Simulation summary

low-cristobalite SiO2 (101) facet terminated by single silanols at 4.9/nm², intact adsorbed HCOOH, adsorbed at a surface density of 0.61 × 10¹⁴ per cm² | r2SCAN on r2SCAN+rVV10 geometries | E_vac(with adsorbate) − E_vac(without adsorbate) -0.19 eV
bare Si(100) slab with p(2×2) dimer buckling, intact adsorbed CO2, adsorbed at a surface density of 0.85 × 10¹⁴ per cm² | r2SCAN on r2SCAN+rVV10 geometries | E_vac(with adsorbate) − E_vac(without adsorbate) 0.64 eV
hydroxyl-terminated α-Al2O3(0001) at a bridging OH coverage of 15.3 nm⁻², intact adsorbed MgCp2, adsorbed at a surface density of 0.73 × 10¹⁴ per cm² | r2SCAN on r2SCAN+rVV10 geometries (remark: partly dissociated, with a bond stretched by over 18%) | E_vac(with adsorbate) − E_vac(without adsorbate) 1.41 eV
hydroxylated m-HfO2(-111) with terminal and bridging OH coverages of 2.3 and 2.3 nm⁻², reacted Si2Cl6 (split into Cl5Si2 (on Hf and O) and Cl (on Hf)), adsorbed at a surface density of 0.76 × 10¹⁴ per cm² | r2SCAN on r2SCAN+rVV10 geometries (remark: other products may be lower) | E_vac(with adsorbate) − E_vac(without adsorbate) 0.80 eV
amorphous InGaZnO4 with a surface OH density of 6.9 nm⁻², intact adsorbed SiH2Cl2, adsorbed at a surface density of 0.86 × 10¹⁴ per cm² | r2SCAN on r2SCAN+rVV10 geometries (remark: one small patch, and a learned potential made the glass; the surface is metastable, as it has a lower form; at best metastable, as a reacted form is lower) | E_vac(with adsorbate) − E_vac(without adsorbate) 0.33 eV
amorphous Si3N4 with 4.3 NH2 and 4.3 NH per nm², intact adsorbed Hf(OMe)4, coverage 0.86 per nm² | r2SCAN on r2SCAN+rVV10 geometries (remark: one small patch, and a learned potential made the glass; the surface is metastable, as it has a lower form) | E_vac(with adsorbate) − E_vac(without adsorbate) 0.06 eV